Computed values

Within r2SCAN with spin–orbit coupling, B4CrV [P6/mmm, #191] is found to have a MCA constant of -0.20 MJ/m³ and a magnetocrystalline energy of -0.057 meV per magnetic atom.

CaCo4P2 [P42/mnm] was studied in r2SCAN with spin–orbit coupling, where its MCA constant equals 1.81 MJ/m³ and its magnetocrystalline energy equals 0.25 meV per magnetic atom.

CoFe6Ge [R-3m, #166] was studied in r2SCAN with spin–orbit coupling, where its MCA constant equals 0.87 MJ/m³, its magnetocrystalline energy equals 0.073 meV per magnetic atom, its μ₀H_K equals 1.0 T, its magnetic hardness parameter equals 0.48 and its upper bound on (BH)_max equals 944 kJ/m³.

Within r2SCAN with spin–orbit coupling, Ni3Pt [I4/mmm, #139] is found to have a MCA constant of 2.92 MJ/m³ and a magnetocrystalline energy of 0.29 meV per magnetic atom.

Within r2SCAN with spin–orbit coupling, CrInZr2 [P4/mmm, #123] is found to have a MCA constant of 0.17 MJ/m³ and a magnetocrystalline energy of 0.083 meV per magnetic atom.

Within r2SCAN with spin–orbit coupling, Ti4Co3Rh [R-3m] is found to have a MCA constant of 0.0089 MJ/m³ and a magnetocrystalline energy of 0.0020 meV per magnetic atom.

Ni7Pd3 [C2/m, #12] was studied in r2SCAN with spin–orbit coupling, where its MCA constant equals 0.15 MJ/m³, its magnetocrystalline energy equals 0.016 meV per magnetic atom, its μ₀H_K equals 0.56 T and its magnetic hardness parameter equals 0.65.

Within r2SCAN with spin–orbit coupling, CuNi2Rh [P4/mmm, #123] is found to have a MCA constant of 0.91 MJ/m³, a magnetocrystalline energy of 0.089 meV per magnetic atom, a μ₀H_K of 4.1 T, a magnetic hardness parameter of 1.91 and an upper bound on (BH)_max of 63 kJ/m³.

Within r2SCAN with spin–orbit coupling, FeNi6V [P4/mmm, #123] is found to have a MCA constant of -0.37 MJ/m³ and a magnetocrystalline energy of -0.10 meV per magnetic atom.

B2Fe3Hf [P6/mmm, #191] was studied in r2SCAN with spin–orbit coupling, where its MCA constant equals 1.53 MJ/m³, its magnetocrystalline energy equals 0.20 meV per magnetic atom, its μ₀H_K equals 4.8 T, its magnetic hardness parameter equals 1.74 and its upper bound on (BH)_max equals 126 kJ/m³.

Within r2SCAN with spin–orbit coupling, Ag2AlFeO4 [P-3m1, #164] is found to have a MCA constant of 0.23 MJ/m³.

Within r2SCAN with spin–orbit coupling, Hf5IrMn4 [P4/mmm, #123] is found to have a MCA constant of -0.043 MJ/m³ and a magnetocrystalline energy of -0.022 meV per magnetic atom.

Within r2SCAN with spin–orbit coupling, S3SeV2 [Pm, #6] is found to have a MCA constant of 0.26 MJ/m³, a magnetocrystalline energy of 0.089 meV per magnetic atom, a μ₀H_K of 3.0 T, a magnetic hardness parameter of 2.62 and an upper bound on (BH)_max of 9 kJ/m³.

Zr3FeC [Cmcm] was studied in r2SCAN with spin–orbit coupling, where its MCA constant equals 0.38 MJ/m³.

Within r2SCAN with spin–orbit coupling, BCo2NiSc [P4/mmm, #123] is found to have a MCA constant of 0.22 MJ/m³ and a magnetocrystalline energy of 0.040 meV per magnetic atom.

Within r2SCAN with spin–orbit coupling, CCo2RhSc [P4/mmm, #123] is found to have a MCA constant of 0.24 MJ/m³ and a magnetocrystalline energy of 0.046 meV per magnetic atom.

Within r2SCAN with spin–orbit coupling, PbPdIrO6 [P-31c] is found to have a MCA constant of 25.9 MJ/m³ and a magnetocrystalline energy of 20 meV per magnetic atom.

MnMoS4 [P-6m2, #187] was studied in r2SCAN with spin–orbit coupling, where its MCA constant equals -0.37 MJ/m³ and its magnetocrystalline energy equals -0.24 meV per magnetic atom.

Within r2SCAN with spin–orbit coupling, AsCoPd5 [P4/mmm, #123] is found to have a MCA constant of 0.30 MJ/m³, a magnetocrystalline energy of 0.20 meV per magnetic atom, a μ₀H_K of 2.4 T, a magnetic hardness parameter of 1.93 and an upper bound on (BH)_max of 20 kJ/m³.

Within r2SCAN with spin–orbit coupling, Sc5MnCu4 [P4/mmm] is found to have a MCA constant of 0.029 MJ/m³ and a magnetocrystalline energy of 0.032 meV per magnetic atom.

Within r2SCAN with spin–orbit coupling, AuPd12Pt3 [P4/mmm, #123] is found to have a MCA constant of 0.25 MJ/m³, a magnetocrystalline energy of 0.026 meV per magnetic atom, a μ₀H_K of 2.6 T, a magnetic hardness parameter of 2.32 and an upper bound on (BH)_max of 12 kJ/m³.

NaTiVF6 [C2/c] was studied in r2SCAN with spin–orbit coupling, where its MCA constant equals 0.053 MJ/m³ and its magnetocrystalline energy equals 0.020 meV per magnetic atom.

Within r2SCAN with spin–orbit coupling, Co2Ga3Rh [P4/mmm, #123] is found to have a MCA constant of 0.15 MJ/m³ and a magnetocrystalline energy of 0.033 meV per magnetic atom.

Within r2SCAN with spin–orbit coupling, GaVSe3 [P21/m] is found to have a MCA constant of 0.021 MJ/m³ and a magnetocrystalline energy of 0.015 meV per magnetic atom.

Within r2SCAN with spin–orbit coupling, B4MnSc [Pbam, #55] is found to have a MCA constant of 0.14 MJ/m³ and a magnetocrystalline energy of 0.045 meV per magnetic atom.

Sc3MnB7 [Cmcm] was studied in r2SCAN with spin–orbit coupling, where its MCA constant equals 0.0050 MJ/m³ and its magnetocrystalline energy equals 0.0034 meV per magnetic atom.

Within r2SCAN with spin–orbit coupling, V2CoRh3 [Cmmm] is found to have a MCA constant of 0.22 MJ/m³ and a magnetocrystalline energy of 0.035 meV per magnetic atom.

Fe3Ge2In [P6/mmm, #191] was studied in r2SCAN with spin–orbit coupling, where its MCA constant equals -0.68 MJ/m³ and its magnetocrystalline energy equals -0.13 meV per magnetic atom.

Within r2SCAN with spin–orbit coupling, FeNbSn2 [I4mm, #107] is found to have a MCA constant of 0.26 MJ/m³ and a magnetocrystalline energy of 0.13 meV per magnetic atom.

Cr2MnV [I4/mmm, #139] was studied in r2SCAN with spin–orbit coupling, where its MCA constant equals -0.041 MJ/m³ and its magnetocrystalline energy equals -0.0034 meV per magnetic atom.

Within r2SCAN with spin–orbit coupling, BaF5Fe [P2_1/c, #14] is found to have a MCA constant of 0.046 MJ/m³ and a magnetocrystalline energy of 0.031 meV per magnetic atom.

CrKO8W2 [P-3m1, #164] was studied in r2SCAN with spin–orbit coupling, where its MCA constant equals 0.35 MJ/m³ and its magnetocrystalline energy equals 0.42 meV per magnetic atom.